Computed values

Q: What does HSE give for BeAl2O4 in Fd-3m?
A: The calculated least direct gap is 8.70 eV, the density is 3.72 g/cm³ and the energy above competing phases is 55 meV/atom.
In experiments on BeAl2O4 (Pnma), the band gap is 9.0 eV (approximate value) and the density is 3.7 g/cm³.